First-principles data

reaction SiH(CH3)3* → Si(CH3)3* + H* on Ir(111) precovered with 1.9 hfac per nm², 1.61 nm² cell, hfac: hexafluoroacetylacetonate; optB88-vdW//rev-vdW-DF2 (remark: the same calculation in rev-vdW-DF2 missed its lab check on clean surfaces' barriers; any barrier to entering the layer is left out); apparent activation barrier, referenced to the gas-phase reactant: -0.66 eV
RuF5* dissociation to RuF4* + F* on Al/Ru(0001) with 13.8 Al atoms/nm², A = 1.02 nm²; r2SCAN+rVV10//rev-vdW-DF2 (remark: the same calculation in rev-vdW-DF2 missed its lab check on clean surfaces' barriers; further bonds break past the saddle); apparent activation barrier, referenced to the gas-phase reactant: -7.20 eV; transition-state destabilization relative to the clean surface, both energies referenced to the gas (positive = less stable): -2.69 eV
HCHO* → CH2* + O* step on rhodium(111) carrying 2.5 preadsorbed N,N'-dimethylacetamidinate (Me-amd) ligands per nm², 1.57 nm² cell, Me-amd: N,N'-dimethylacetamidinate; RPBE//rev-vdW-DF2 (remark: any barrier to entering the layer is left out); apparent activation barrier, referenced to the gas-phase reactant: 0.97 eV
the reaction MoBr4* → MoBr3* + Br* on Si-terminated tetragonal MoSi2(112) precovered with 6.5 Br per nm², 1.24 nm² cell; r2SCAN+rVV10//rev-vdW-DF2 (remark: the same calculation in rev-vdW-DF2 missed its lab check on clean surfaces' barriers; the layer has a lower arrangement that the search missed; the saddle has no imaginary mode on a rigid slab; the surface itself rearranges; the layer rearranges into a higher form than its reference, and a lower one may exist; getting through the layer probably has a higher barrier); apparent activation barrier, referenced to the gas-phase reactant: 1.49 eV